First-principles data

[r²SCAN] GaInP2 (Cmmm), 1.5 GPa: first-shell In bond distance (max.) = 2.569 Å, volumetric strain = -2.025 %
[r²SCAN] In4As2NP (Cm), 1 GPa: first-shell In bond distance (max.) = 2.558 Å, volumetric strain = -1.399 %
[r²SCAN] CuInSSe (I212121), -0.75% uniaxial strain along [001]: first-shell In bond distance (max.) = 2.594 Å, mean ε_trans = 0.296 %
[r²SCAN] Ga3InN4 (Amm2), (001) plane strained biaxially by +1%: first-shell In bond distance (max.) = 2.125 Å, εzz (z normal to the (001) plane) = -1.139 %
[r²SCAN] brownmillerite In2Sr2O5, (100) plane strained biaxially by +2.4%: first-shell In bond distance (max.) = 2.233 Å, εzz (z normal to the (100) plane) = -2.361 %
[GGA-PBEsol] CsYIn2I4Br2 (P1): first-shell In bond distance (max.) = 3.447 Å
[r²SCAN] CsTlIn2I4 (P2/m), -1% uniaxial strain along [010]: first-shell In bond distance (max.) = 3.599 Å, mean ε_trans = 0.399 %
[r²SCAN] InScY2N4 (Cmmm), -2% uniaxial strain parallel to [010]: first-shell In bond distance (max.) = 2.440 Å, mean ε_trans = 0.572 %
[r²SCAN] InAu3 (Pmmn): first-shell In bond distance (max.) = 3.035 Å
[HSE] GaIn3P3As (Pm), (001) plane strained biaxially by -0.75%: first-shell In bond distance (max.) = 2.633 Å, εzz (z normal to the (001) plane) = 0.489 %
[r²SCAN] In5P4Sb (Imm2), -1.2% biaxial strain in the (100) plane: first-shell In bond distance (max.) = 2.780 Å, εzz (z normal to the (100) plane) = 0.843 %
[GGA-PBEsol] Ga2InN3 (Imm2), (100) plane strained biaxially by +2%: first-shell In bond distance (max.) = 2.183 Å, εzz (z normal to the (100) plane) = -1.167 %
[r²SCAN] orthorhombic barium indate, +2.4% uniaxial strain parallel to [100]: first-shell In bond distance (max.) = 2.375 Å, mean ε_trans = -0.903 %
[r²SCAN] In2AlPd9 (Immm), (001) plane strained biaxially by +1.6%: first-shell In bond distance (max.) = 2.888 Å, εzz (z normal to the (001) plane) = -2.163 %
[r²SCAN] InK2RbCl4 (P2/m), (001) plane strained biaxially by -1.5%: first-shell In bond distance (max.) = 3.226 Å, εzz (z normal to the (001) plane) = 1.753 %
[r²SCAN+D3(BJ)] GaInSe2I2 (Cm), (010) plane strained biaxially by +0.75%: first-shell In bond distance (max.) = 2.690 Å, εzz (z normal to the (010) plane) = -0.197 %
[r²SCAN] In9Al3Ru4 (P1), (001) plane strained biaxially by +2.4%: first-shell In bond distance (max.) = 3.369 Å, εzz (z normal to the (001) plane) = -1.808 %
[r²SCAN] YInO3 (Pnma), at 6 GPa: first-shell In bond distance (max.) = 2.171 Å, volumetric strain = -3.416 %
[HSE] In5GaP4Sb2 (C222): first-shell In bond distance (max.) = 2.770 Å
[GGA-PBEsol] InAuTe4 (C2/m), (001) plane strained biaxially by -1.5%: first-shell In bond distance (max.) = 2.995 Å, εzz (z normal to the (001) plane) = 1.287 %
[r²SCAN] In3AuBa2 (Cm), (001) plane strained biaxially by -3%: first-shell In bond distance (max.) = 3.146 Å, εzz (z normal to the (001) plane) = 2.778 %
[GGA-PBEsol] InAl2P3 (Imm2), +1.2% biaxial strain in the (001) plane: first-shell In bond distance (max.) = 2.554 Å, εzz (z normal to the (001) plane) = -1.292 %
[GGA-PBEsol] In2TeS (Pmn2_1), -1.2% uniaxial strain parallel to [001]: first-shell In bond distance (max.) = 2.861 Å, mean ε_trans = 0.736 %
[HSE] In2Tl3Cl2Br3 (Cm), (001) plane strained biaxially by +1.2%: first-shell In bond distance (max.) = 3.378 Å, εzz (z normal to the (001) plane) = -1.278 %
[r²SCAN] InTi2 (Cmcm): first-shell In bond distance (max.) = 3.134 Å
[HSE] Al4InAs2Sb3 (Cm), -1% uniaxial strain parallel to [010]: first-shell In bond distance (max.) = 2.792 Å, mean ε_trans = 0.251 %
[r²SCAN] In6PSb5 (C222), 1 GPa: first-shell In bond distance (max.) = 2.828 Å, volumetric strain = -2.012 %
[r²SCAN] InAg2 (Cmcm), (001) plane strained biaxially by -1.5%: first-shell In bond distance (max.) = 3.118 Å
[r²SCAN] In2CuCa (Cmcm), 2 GPa: first-shell In bond distance (max.) = 3.457 Å, volumetric strain = -3.200 %
[HSE] AlGaIn2As3P (Cm), (001) plane strained biaxially by +2%: first-shell In bond distance (max.) = 2.667 Å, εzz (z normal to the (001) plane) = -1.574 %
[r²SCAN+D3(BJ)] In2Se5S (P1), -1% uniaxial strain parallel to [001]: first-shell In bond distance (max.) = 2.652 Å, mean ε_trans = 0.278 %
[r²SCAN] In2Rh (Cmc2_1): first-shell In bond distance (max.) = 2.722 Å